Simulation summary

Task: estimate the CCSD(T) at the basis limit result for AlCl insertion into H3Si-OSiH3.
Answer: complex binding energy 13.92 kJ/mol, insertion barrier relative to separated reactants 48.98 kJ/mol and product energy relative to separated reactants -125.07 kJ/mol